Task: estimate the PBE result for Al2Ga2N3As (Cm).
Answer: mean first-shell distance at the Al site 2.002 angstrom

Q: What does PBEsol give for InAlO3 (Cm)?
A: The mean first-shell distance at the Al site is 1.906 angstrom.

Q: What does PBEsol give for theta-aluminum(III) oxide (C2/m, monoclinic)?
A: The mean first-shell distance at the Al site is 1.866 angstrom.